Computed values

Crystal & Space group & Case & Theory & Remark & Result \\
\hline
Nb$_2$MoNi(110) & #123 & 9.1 Å thick film & r2SCAN+rVV10 & doubtful & density of states within about 0.2 eV of the Fermi level 0.853 states/eV per atom \\
PtAu(100) & #65 & 8.3 Å thick film & WC & doubtful & density of states within about 0.2 eV of the Fermi level 0.987 states/eV per atom \\
B19 MoRh & Pmma & (001) surface, 19.1 Å film & r²SCAN & - & density of states within about 0.2 eV of the Fermi level 0.825 states/eV per atom \\
PuOF & #129 & - & PBEsol & doubtful & density of states within about 0.2 eV of the Fermi level 1.645 states/eV per atom; spin polarisation near the Fermi level 100 % \\
WPt$_5$Zn$_4$(110) & #123 & 5.9 Å thick film & r2SCAN+rVV10 & - & density of states within about 0.2 eV of the Fermi level 0.403 states/eV per atom \\
PtAg$_3$ & - & (010)-oriented slab, roughly 8 Å in thickness, a {110} face of the cubic parent, outermost silver substituted with cadmium & PBEsol & - & density of states within about 0.2 eV of the Fermi level 0.445 states/eV per atom \\
HfW$_3$C$_4$ & #12 & - & PBEsol & - & density of states within about 0.2 eV of the Fermi level 0.340 states/eV per atom; shear modulus (Hill average) 193.2 GPa; Young's modulus (Hill average) 487.3 GPa; Poisson's ratio (Hill average) 0.262; longitudinal speed of sound in a polycrystal 6.290 km/s; transverse speed of sound in a polycrystal 3.574 km/s \\
WRu2Ga & P4/mmm & - & LDA & - & density of states within about 0.2 eV of the Fermi level 0.607 states/eV per atom; mean Fermi velocity 4.835 10⁵ m/s \\
NbRh2Al & - & (110) film, about 8 Å thick & optB88-vdW & - & density of states within about 0.2 eV of the Fermi level 0.830 states/eV per atom \\
BaAg2Sn2 & I4/mmm & (100) surface, 7.2 Å film & PBEsol & - & density of states within about 0.2 eV of the Fermi level 0.624 states/eV per atom \\
Ta$_2$Ru$_3$IrAl$_2$(110) & #99 & 8.7 Å thick film & PBEsol & - & density of states within about 0.2 eV of the Fermi level 0.483 states/eV per atom \\
ScTi$_2$Ga$_4$(101) & #139 & 8.3 Å thick film & HSE06 & - & density of states within about 0.2 eV of the Fermi level 0.639 states/eV per atom \\
LaRhGa & P-62m & - & PBEsol & - & density of states within about 0.2 eV of the Fermi level 0.841 states/eV per atom \\
Nb$_4$Mo(110) & #87 & 10.3 Å thick film & HSE12 & - & density of states within about 0.2 eV of the Fermi level 0.696 states/eV per atom \\
ZrNb$_2$Te$_6$ & #12 & 2D sheet, 1 ML & r2SCAN+rVV10 & doubtful: the cells may differ in a second way, such as a distortion that only some of them made, so their differences needn't come from the stated change & density of states within about 0.2 eV of the Fermi level 0.705 states/eV per atom \\
Ti8ZnSb2 & C2/m & (001) surface, 6.4 Å film & PBEsol & - & density of states within about 0.2 eV of the Fermi level 1.791 states/eV per atom \\
Fe5Ga & C2/m & (100) surface, 6.9 Å film & PBEsol & - & density of states within about 0.2 eV of the Fermi level 0.933 states/eV per atom; spin polarisation near the Fermi level -35.09 %; largest spin moment on one atom 2.615 μB \\
RuRh$_3$ & - & (100)-oriented slab, ~8 Å thick, outermost Ru replaced by Fe & r²SCAN & - & density of states within about 0.2 eV of the Fermi level 1.233 states/eV per atom; spin polarisation near the Fermi level 0.68 %; largest spin moment on one atom 3.481 μB \\
Mg$_2$Ag$_2$In(100) & #127 & 3.8 Å thick film & PBEsol & doubtful & density of states within about 0.2 eV of the Fermi level 0.479 states/eV per atom \\
Y$_2$Fe$_3$Si(10$\bar{1}$0) & #194 & 13.2 Å thick film & PBEsol & - & density of states within about 0.2 eV of the Fermi level 0.984 states/eV per atom; spin polarisation near the Fermi level -21.82 % \\
YRhZn & P-62m & (10-10) surface, 18.3 Å film & LDA & - & density of states within about 0.2 eV of the Fermi level 0.496 states/eV per atom \\
TiAg$_4$(100) & #87 & 12.8 Å thick film & HSEsol & doubtful: the average over energy may be far from the value at the Fermi level itself, and can even change the other way & density of states within about 0.2 eV of the Fermi level 0.455 states/eV per atom \\
Mg$_3$LaY$_2$Ir$_3$(010) & #38 & 6.3 Å thick film & vdW-DF-C09 & - & density of states within about 0.2 eV of the Fermi level 0.617 states/eV per atom \\
MgAgCu2 & - & (100) film, about 10 Å thick ({110} on the underlying tetragonal axes) & PBEsol & - & density of states within about 0.2 eV of the Fermi level 0.427 states/eV per atom \\